When the loss of one H atom from adsorbed H₂O₂ to the Ir(111) surface, leaving OOH* and H*, at a CH₂CHCH₂ precoverage of 2.9 per nm² (lateral cell area: 1.03 nm²) is calculated with harmonic transition-state theory on optB88-vdW//rev-vdW-DF2 (remark: the same calculation in rev-vdW-DF2 missed its lab check on clean surfaces' barriers; any barrier to entering the layer is left out), the log10 of the reactive sticking coefficient at 300 °C, neglecting site blocking by the layer is -2.0. When the reaction Rh(cod)(Cp)* → Rh(cod)* + (Cp)* on Rh(111) precovered with 7.6 O per nm² (1.57 nm² cell, cod: 1,5-cyclooctadiene) is calculated with harmonic transition-state theory on optB88-vdW//rev-vdW-DF2 (remark: the same calculation in rev-vdW-DF2 missed its lab check on clean surfaces' barriers; the layer has a lower arrangement that the search missed; the search may have missed a lower arrangement of the layer; the path may rise further; any barrier to entering the layer is left out; only an estimate, as no saddle converged; may be too fast, as any rise to the separated fragments isn't counted), the log10 of the reactive sticking coefficient at 300 °C, neglecting site blocking by the layer is 0.0.